DFT results

Task: estimate the DFT (r2SCAN) result for C on Si's site next to a vacancy of O in α-quartz SiO2 (P3221) (in its lowest form at each charge) (remark: depends on the cell's size; not checked against measurements).
Answer: minimum principal component of the elastic dipole tensor, charge state -2, Fermi level at the valence band maximum (positive for expansion) -14.4 eV, middle eigenvalue of the elastic dipole tensor, charge state -2, E_F at the valence band maximum (positive for lattice expansion) -2.0 eV and P_max(q = -2, E_F = E_VBM), largest eigenvalue of the elastic dipole tensor (positive = expansion) 11.8 eV